Relaxed structures from a DFT study of Cd on Ga's site at the Ga core of the 30° Shockley partial in GaSb (F-43m)

They can include metastable forms and reference structures, such as a clean host or a free molecule. Learned potentials proposed many of the starting structures, and made any amorphous part.

The defect in the dipole's cell (CdGa287Sb288, charge -1), relaxed in r2SCAN:
576
Lattice="23.1983 -21.2788 1.0439 21.9976 21.2788 -0.9209 0 0 17.3492" pbc="T T T"
Sb 13.517 10.183 -0.387
Ga 31.074 11.067 -0.315
Sb 18.607 6.636 -0.196
Sb 26.132 6.62 -0.161
Ga 21.118 7.511 -0.161
Ga 28.629 7.499 -0.219
Sb 21.088 10.166 -0.176
Sb 28.593 10.153 -0.225
Ga 16.047 11.047 -0.244
Ga 23.595 11.045 -0.171
Sb 16.078 13.707 -0.212
Ga 26.095 14.588 -0.166
Sb 23.709 3.083 -0.074
Ga 18.674 3.984 -0.124
Ga 26.205 3.966 -0.1
Sb 23.595 13.702 -0.135
Ga 18.598 14.595 -0.142
Sb 26.123 17.244 -0.088
Sb 18.666 17.252 -0.058
Ga 21.189 18.151 -0.027
Sb 14.019 -0.48 0.148
Ga 23.827 0.43 0.054
Ga 16.461 0.452 0.058
Ga 14.036 -3.143 0.304
Ga 29.055 -3.101 0.268
Sb 31.687 -7.506 0.436
Sb 34.215 -3.884 0.437
Ga 11.609 -6.828 0.5
Ga 34.208 -6.564 0.541
Sb 11.628 -4.214 0.507
Sb 9.077 -7.58 0.639
Ga 6.609 -3.126 0.769
Ga 36.764 -3.036 0.922
Sb 6.656 -0.449 0.93
Ga 4.221 0.483 1.04
Sb 44.631 -0.464 1.184
Ga 42.16 0.44 1.245
Sb 4.568 3.124 1.301
Sb 36.928 -0.386 1.373
Ga 7.122 3.992 1.372
Sb 7.179 6.653 1.477
Ga 37.317 4.042 1.611
Sb 37.35 6.685 1.652
Ga 9.716 7.503 1.692
Sb 12.361 3.047 1.831
Sb 34.824 3.229 1.82
Ga 32.349 7.591 1.815
Sb 32.333 10.224 1.837
Ga 12.257 11.099 1.756
Ga 14.867 3.978 1.949
Sb 14.813 6.637 1.864
Sb 29.884 6.636 1.946
Sb 17.316 10.17 1.937
Sb 10.371 -0.673 2.001
Ga 29.948 3.977 2.011
Sb 22.375 6.624 2.017
Ga 17.333 7.513 1.959
Ga 24.878 7.502 2.008
Sb 24.844 10.156 1.995
Ga 27.343 11.036 1.952
Ga 19.831 11.051 1.991
Sb 19.846 13.708 2.028
Sb 27.333 13.688 1.984
Ga 22.356 14.593 2.047
Sb 32.505 -0.435 2.149
Sb 19.942 3.091 2.069
Sb 27.46 3.087 2.077
Ga 22.444 3.97 2.081
Sb 22.411 17.25 2.134
Ga 24.915 18.151 2.111
Sb 25.109 -0.457 2.226
Ga 20.092 0.442 2.243
Ga 27.595 0.431 2.193
Ga 22.767 -17.266 2.344
Sb 17.606 -0.449 2.288
Ga 12.737 0.441 2.261
Sb 20.268 -18.17 2.376
Sb 22.833 -14.611 2.426
Ga 25.342 -13.725 2.439
Ga 22.824 -6.644 2.441
Sb 22.763 -3.99 2.373
Ga 17.752 -3.102 2.395
Ga 25.265 -3.109 2.379
Ga 17.843 -13.714 2.489
Sb 17.848 -11.062 2.519
Sb 25.366 -11.067 2.472
Ga 20.345 -10.18 2.471
Ga 27.881 -10.185 2.519
Sb 20.323 -7.526 2.456
Sb 27.874 -7.527 2.494
Ga 15.312 -6.66 2.535
Sb 15.271 -4.005 2.482
Sb 30.348 -3.978 2.482
Ga 32.861 -3.051 2.537
Ga 30.39 -6.637 2.577
Ga 10.338 -3.261 2.613
Ga 34.804 0.711 2.649
Sb 32.941 -11.096 2.687
Ga 12.847 -10.218 2.662
Sb 12.833 -7.576 2.694
Sb 35.477 -7.502 2.743
Ga 7.824 -6.71 2.824
Sb 7.842 -4.067 2.883
Ga 38.012 -6.652 2.98
Ga 8.118 0.456 2.989
Sb 38.066 -3.991 3.062
Ga 40.617 -3.126 3.16
Sb 3.072 -0.46 3.218
Ga 0.605 0.455 3.282
Sb 40.897 -0.471 3.384
Ga 38.422 0.387 3.47
Sb 8.434 3.072 3.527
Sb 38.539 3.08 3.725
Ga 36.109 7.552 3.843
Ga 11 3.888 3.923
Sb 10.996 6.578 3.894
Ga 33.63 4.169 3.988
Sb 33.585 6.779 3.982
Ga 13.517 7.503 4.006
Sb 13.518 10.181 3.953
Ga 31.086 11.072 4.027
Sb 18.601 6.627 4.144
Ga 28.633 7.517 4.118
Sb 28.596 10.169 4.113
Ga 16.042 11.061 4.09
Sb 16.063 13.726 4.12
Sb 16.151 3.092 4.162
Sb 31.209 3.091 4.167
Ga 18.667 3.972 4.218
Ga 26.202 3.97 4.238
Sb 26.138 6.625 4.176
Ga 21.113 7.507 4.179
Sb 21.09 10.163 4.161
Ga 23.597 11.046 4.168
Sb 23.608 13.704 4.202
Ga 18.588 14.596 4.198
Ga 26.111 14.593 4.172
Sb 26.163 17.253 4.247
Ga 31.282 0.407 4.336
Sb 23.71 3.087 4.262
Sb 18.645 17.253 4.289
Ga 21.164 18.152 4.313
Sb 21.378 -0.453 4.401
Sb 28.805 -0.452 4.405
Ga 16.291 0.447 4.428
Ga 23.86 0.435 4.382
Sb 24.004 -18.159 4.505
Ga 26.523 -17.258 4.523
Ga 21.503 -3.105 4.532
Sb 13.791 -0.474 4.544
Ga 19.021 -17.277 4.563
Sb 19.08 -14.618 4.639
Sb 26.596 -14.602 4.612
Ga 21.578 -13.727 4.604
Sb 21.595 -11.069 4.637
Ga 24.101 -10.184 4.636
Sb 24.085 -7.528 4.619
Ga 19.071 -6.646 4.626
Ga 26.596 -6.649 4.648
Sb 19.013 -3.993 4.562
Sb 26.541 -3.994 4.571
Ga 14.008 -3.123 4.645
Ga 29.049 -3.097 4.615
Ga 29.119 -13.721 4.679
Sb 29.156 -11.057 4.703
Ga 16.6 -10.185 4.699
Sb 16.578 -7.535 4.689
Sb 14.116 -11.091 4.794
Ga 31.682 -10.173 4.827
Sb 31.698 -7.497 4.772
Ga 11.545 -6.648 4.848
Sb 34.247 -3.876 4.774
Ga 34.221 -6.56 4.872
Sb 11.522 -3.978 4.861
Sb 9.067 -7.562 4.98
Ga 6.672 -3.14 5.101
Ga 36.823 -3.078 5.238
Sb 6.931 -0.475 5.208
Ga 34.904 0.703 5.167
Ga 4.435 0.455 5.332
Sb 44.528 -0.458 5.538
Ga 42.051 0.445 5.612
Sb 4.598 3.114 5.628
Sb 37.197 -0.46 5.665
Ga 7.139 3.985 5.691
Sb 7.192 6.649 5.802
Ga 37.347 4.051 5.915
Sb 37.361 6.691 5.99
Ga 9.724 7.505 6.022
Sb 34.874 3.201 6.079
Ga 12.257 11.105 6.092
Sb 12.322 3.029 6.188
Sb 14.799 6.621 6.208
Ga 32.349 7.583 6.181
Sb 32.334 10.219 6.183
Ga 14.847 3.955 6.295
Ga 29.942 3.979 6.317
Sb 29.879 6.636 6.28
Ga 17.323 7.505 6.295
Ga 24.879 7.501 6.344
Sb 17.311 10.165 6.267
Sb 24.842 10.155 6.334
Ga 19.828 11.046 6.326
Ga 27.34 11.031 6.294
Sb 27.326 13.682 6.331
Sb 32.756 -0.37 6.435
Sb 19.947 3.091 6.406
Sb 27.455 3.087 6.413
Ga 22.448 3.971 6.42
Sb 22.377 6.624 6.354
Sb 19.848 13.704 6.359
Ga 22.358 14.594 6.377
Ga 24.922 18.158 6.432
Ga 20.116 0.442 6.543
Sb 22.416 17.251 6.456
Sb 17.637 -0.454 6.561
Sb 25.083 -0.459 6.579
Ga 27.56 0.432 6.557
Sb 20.25 -18.167 6.718
Ga 22.756 -17.265 6.685
Sb 22.762 -3.991 6.715
Ga 17.753 -3.107 6.72
Ga 25.263 -3.11 6.719
Sb 22.826 -14.609 6.766
Ga 17.851 -13.71 6.824
Ga 25.335 -13.715 6.778
Sb 25.368 -11.058 6.809
Ga 20.347 -10.178 6.812
Sb 20.322 -7.525 6.799
Sb 27.887 -7.513 6.831
Ga 22.822 -6.644 6.782
Sb 15.273 -4.012 6.801
Sb 30.379 -3.951 6.814
Ga 12.568 0.424 6.763
Sb 17.851 -11.059 6.859
Ga 27.885 -10.174 6.859
Ga 15.317 -6.665 6.86
Ga 30.407 -6.616 6.912
Ga 32.899 -3.007 6.863
Sb 32.944 -11.094 7.023
Ga 12.847 -10.226 6.961
Sb 12.836 -7.585 6.957
Sb 35.474 -7.496 7.085
Ga 10.307 -3.255 7.14
Ga 7.816 -6.717 7.174
Ga 38.007 -6.649 7.329
Sb 7.817 -4.079 7.261
Sb 38.053 -3.989 7.429
Ga 40.598 -3.116 7.511
Sb 3.123 -0.451 7.47
Ga 0.649 0.457 7.548
Ga 7.945 0.483 7.498
Sb 10.294 -0.665 7.755
Sb 40.806 -0.455 7.773
Ga 38.323 0.469 7.909
Sb 8.396 3.095 7.884
Sb 38.515 3.133 8.08
Sb 10.985 6.585 8.236
Ga 36.105 7.56 8.181
Ga 10.978 3.9 8.272
Ga 33.647 4.021 8.305
Sb 33.616 6.676 8.299
Ga 13.51 7.508 8.345
Sb 13.516 10.185 8.29
Ga 16.046 11.05 8.424
Ga 31.073 11.07 8.362
Sb 16.074 13.711 8.45
Sb 16.17 3.089 8.498
Sb 31.183 3.113 8.491
Sb 18.606 6.637 8.48
Sb 26.131 6.62 8.515
Ga 21.117 7.512 8.516
Ga 28.629 7.497 8.46
Sb 21.087 10.167 8.5
Sb 28.593 10.152 8.451
Ga 23.594 11.047 8.506
Sb 23.593 13.703 8.542
Ga 18.596 14.596 8.529
Ga 26.093 14.589 8.511
Ga 31.396 0.463 8.583
Sb 23.71 3.083 8.601
Ga 18.673 3.985 8.552
Ga 26.206 3.967 8.578
Sb 26.121 17.245 8.589
Sb 18.663 17.253 8.616
Ga 21.185 18.153 8.643
Sb 21.334 -0.452 8.75
Sb 28.896 -0.444 8.692
Ga 23.823 0.429 8.731
Ga 16.459 0.451 8.735
Sb 24.012 -18.16 8.833
Ga 26.531 -17.261 8.847
Sb 14.017 -0.48 8.825
Ga 19.017 -17.272 8.909
Sb 26.6 -14.604 8.939
Ga 21.576 -13.725 8.944
Sb 18.999 -3.989 8.901
Sb 26.553 -3.985 8.904
Ga 21.492 -3.104 8.869
Ga 29.065 -3.092 8.945
Sb 19.076 -14.613 8.982
Ga 29.125 -13.731 9.009
Sb 21.6 -11.067 8.975
Sb 29.157 -11.064 9.038
Ga 16.589 -10.188 9.037
Ga 24.105 -10.181 8.975
Sb 16.563 -7.535 9.029
Sb 24.093 -7.524 8.955
Ga 19.057 -6.644 8.965
Ga 26.604 -6.641 8.983
Ga 14.035 -3.143 8.979
Sb 14.093 -11.068 9.131
Sb 31.693 -7.497 9.112
Sb 34.232 -3.871 9.119
Ga 31.681 -10.174 9.163
Ga 11.608 -6.827 9.175
Ga 34.213 -6.554 9.215
Sb 11.627 -4.213 9.183
Sb 9.076 -7.577 9.315
Ga 6.608 -3.125 9.447
Ga 36.789 -3.034 9.592
Sb 6.655 -0.448 9.607
Ga 4.218 0.483 9.717
Sb 44.628 -0.461 9.841
Ga 42.157 0.444 9.9
Sb 36.964 -0.393 10.015
Sb 4.567 3.124 9.976
Ga 7.122 3.992 10.047
Sb 7.179 6.653 10.152
Ga 37.304 4.041 10.292
Sb 37.351 6.683 10.33
Ga 9.716 7.505 10.366
Ga 12.254 11.106 10.431
Sb 12.361 3.048 10.506
Sb 34.826 3.198 10.487
Sb 14.812 6.638 10.539
Ga 32.36 7.57 10.474
Sb 32.338 10.208 10.5
Ga 14.867 3.979 10.625
Sb 29.891 6.624 10.617
Ga 17.331 7.518 10.633
Sb 17.312 10.176 10.61
Ga 27.343 11.035 10.627
Sb 10.37 -0.673 10.679
Sb 19.943 3.091 10.744
Sb 27.47 3.084 10.748
Ga 29.964 3.963 10.696
Sb 22.376 6.624 10.693
Ga 24.879 7.502 10.684
Sb 24.843 10.156 10.67
Ga 19.828 11.054 10.666
Sb 19.84 13.712 10.704
Sb 27.332 13.687 10.659
Ga 22.351 14.597 10.722
Sb 32.546 -0.419 10.815
Ga 22.446 3.97 10.756
Sb 22.403 17.254 10.808
Ga 24.909 18.152 10.786
Sb 25.125 -0.456 10.889
Ga 12.736 0.441 10.938
Ga 20.094 0.443 10.919
Ga 27.617 0.429 10.852
Ga 22.762 -17.267 11.019
Sb 22.765 -3.989 11.045
Sb 17.607 -0.449 10.964
Sb 20.261 -18.168 11.052
Sb 22.831 -14.611 11.1
Ga 25.341 -13.724 11.113
Sb 25.367 -11.066 11.146
Ga 20.346 -10.179 11.146
Sb 20.324 -7.525 11.129
Ga 22.825 -6.643 11.114
Ga 17.752 -3.102 11.07
Ga 25.268 -3.108 11.051
Ga 17.841 -13.713 11.166
Sb 17.849 -11.062 11.193
Ga 27.881 -10.184 11.194
Sb 27.876 -7.525 11.168
Ga 15.312 -6.661 11.209
Sb 15.271 -4.007 11.156
Sb 30.357 -3.971 11.156
Ga 32.867 -3.034 11.215
Ga 12.848 -10.222 11.334
Ga 30.392 -6.63 11.254
Ga 10.337 -3.262 11.289
Ga 34.881 0.68 11.335
Sb 32.941 -11.095 11.361
Sb 12.833 -7.579 11.367
Sb 35.474 -7.494 11.422
Ga 7.824 -6.711 11.501
Ga 38.014 -6.662 11.649
Sb 7.841 -4.068 11.56
Sb 38.073 -4.009 11.731
Ga 8.116 0.456 11.666
Ga 40.615 -3.12 11.835
Sb 3.059 -0.458 11.891
Sb 40.92 -0.467 12.04
Ga 0.586 0.454 11.955
Ga 38.447 0.382 12.126
Sb 8.433 3.072 12.202
Sb 38.516 3.077 12.414
Ga 36.107 7.552 12.52
Ga 10.999 3.888 12.597
Sb 10.995 6.578 12.568
Sb 33.586 6.769 12.645
Sb 13.517 10.184 12.627
Ga 33.648 4.157 12.67
Ga 13.515 7.506 12.681
Ga 31.092 11.058 12.695
Sb 16.152 3.092 12.837
Sb 31.225 3.073 12.849
Sb 18.6 6.63 12.818
Sb 26.144 6.622 12.849
Ga 28.64 7.511 12.79
Sb 21.088 10.165 12.836
Sb 28.599 10.164 12.785
Ga 23.596 11.048 12.842
Ga 16.041 11.064 12.767
Sb 16.058 13.727 12.799
Ga 26.109 14.594 12.846
Sb 23.715 3.086 12.935
Ga 18.667 3.974 12.892
Ga 26.21 3.965 12.91
Ga 21.112 7.508 12.853
Sb 23.605 13.706 12.876
Ga 18.581 14.601 12.875
Sb 26.159 17.254 12.921
Ga 31.305 0.383 13.026
Sb 18.637 17.258 12.968
Ga 21.156 18.154 12.99
Sb 21.39 -0.451 13.073
Sb 28.814 -0.455 13.067
Ga 16.293 0.447 13.103
Ga 23.875 0.434 13.05
Sb 23.998 -18.16 13.18
Ga 18.998 -17.282 13.24
Ga 26.519 -17.26 13.197
Sb 19.016 -3.992 13.236
Sb 26.538 -3.998 13.242
Ga 21.507 -3.103 13.205
Sb 13.792 -0.475 13.219
Sb 19.077 -14.62 13.315
Sb 26.593 -14.604 13.286
Ga 21.575 -13.729 13.277
Sb 21.594 -11.07 13.311
Ga 24.099 -10.186 13.31
Sb 24.083 -7.53 13.292
Ga 26.593 -6.652 13.32
Ga 19.073 -6.645 13.3
Ga 14.009 -3.124 13.319
Ga 29.045 -3.101 13.287
Ga 29.117 -13.722 13.353
Sb 29.154 -11.059 13.377
Ga 16.601 -10.183 13.373
Sb 16.58 -7.533 13.363
Sb 31.697 -7.497 13.448
Sb 14.117 -11.09 13.467
Ga 31.681 -10.172 13.501
Ga 11.546 -6.652 13.521
Ga 34.215 -6.538 13.549
Sb 11.523 -3.981 13.535
Sb 34.247 -3.854 13.462
Sb 9.071 -7.573 13.651
Ga 6.67 -3.14 13.776
Ga 36.855 -3.11 13.92
Sb 6.923 -0.474 13.882
Cd 34.94 0.628 13.947
Ga 4.424 0.455 14.007
Sb 44.516 -0.457 14.22
Sb 37.361 -0.551 14.334
Ga 42.034 0.442 14.295
Sb 4.596 3.113 14.302
Ga 7.137 3.984 14.365
Sb 7.19 6.648 14.476
Ga 37.32 4.079 14.602
Sb 37.373 6.713 14.667
Ga 9.722 7.504 14.697
Sb 34.859 3.259 14.799
Ga 12.254 11.105 14.766
Sb 12.322 3.029 14.862
Sb 14.799 6.622 14.881
Ga 32.357 7.573 14.851
Sb 17.309 10.167 14.944
Sb 32.337 10.211 14.857
Ga 14.847 3.955 14.969
Ga 29.949 3.974 14.987
Sb 22.379 6.623 15.027
Sb 29.884 6.632 14.954
Ga 17.322 7.507 14.97
Ga 24.882 7.499 15.016
Sb 24.843 10.153 15.006
Ga 19.827 11.047 15.001
Ga 27.342 11.03 14.965
Sb 19.845 13.705 15.034
Sb 27.327 13.681 15.003
Sb 19.949 3.091 15.079
Sb 27.46 3.085 15.087
Ga 22.45 3.97 15.092
Ga 22.356 14.595 15.052
Sb 22.414 17.252 15.132
Ga 24.92 18.158 15.107
Sb 17.642 -0.454 15.234
Sb 32.669 -0.417 15.191
Ga 20.122 0.442 15.215
Ga 27.574 0.43 15.224
Sb 25.093 -0.457 15.253
Sb 20.241 -18.17 15.391
Ga 22.747 -17.27 15.359
Sb 22.82 -14.614 15.44
Sb 22.764 -3.988 15.389
Ga 17.755 -3.107 15.393
Ga 25.265 -3.109 15.391
Ga 12.569 0.424 15.437
Ga 17.858 -13.695 15.499
Ga 25.329 -13.723 15.453
Sb 25.359 -11.068 15.483
Sb 17.857 -11.048 15.534
Ga 20.352 -10.171 15.486
Ga 27.875 -10.189 15.534
Sb 20.325 -7.519 15.474
Sb 27.869 -7.533 15.505
Ga 15.318 -6.665 15.534
Ga 22.825 -6.641 15.456
Sb 15.274 -4.011 15.475
Sb 30.348 -3.991 15.487
Ga 32.845 -3.03 15.544
Ga 12.848 -10.227 15.635
Sb 12.837 -7.585 15.631
Ga 30.384 -6.644 15.586
Sb 32.941 -11.096 15.697
Sb 35.468 -7.497 15.758
Ga 7.819 -6.722 15.844
Ga 10.307 -3.258 15.813
Sb 7.818 -4.083 15.933
Ga 38.004 -6.662 16.021
Sb 38.051 -4.007 16.125
Sb 3.115 -0.45 16.149
Ga 40.589 -3.115 16.194
Ga 0.639 0.455 16.229
Ga 7.944 0.483 16.17
Sb 10.293 -0.666 16.424
Sb 40.809 -0.455 16.482
Ga 38.319 0.461 16.592
Sb 8.395 3.095 16.558
Sb 38.509 3.129 16.747
Ga 10.978 3.9 16.946
Sb 10.985 6.585 16.91
Ga 36.105 7.568 16.854
Ga 33.63 4.061 16.98
Sb 33.607 6.706 17.002
Ga 13.509 7.506 17.019
Sb 16.17 3.089 17.172
Sb 31.177 3.117 17.174
Ga 31.337 0.462 17.269
Sb 21.337 -0.451 17.424
Sb 28.861 -0.451 17.393
Sb 24.009 -18.161 17.507
Ga 26.529 -17.263 17.521
Ga 21.494 -3.103 17.544
Ga 19.012 -17.277 17.586
Sb 26.598 -14.607 17.613
Ga 21.575 -13.727 17.62
Sb 21.598 -11.069 17.65
Sb 24.089 -7.528 17.631
Ga 19.058 -6.642 17.64
Sb 19 -3.987 17.576
Sb 26.544 -3.99 17.581
Sb 19.076 -14.616 17.655
Ga 29.123 -13.734 17.684
Sb 29.154 -11.069 17.712
Ga 16.591 -10.183 17.712
Ga 24.103 -10.184 17.65
Sb 16.564 -7.531 17.705
Ga 26.599 -6.646 17.658
Sb 14.094 -11.061 17.808
Ga 31.678 -10.18 17.838
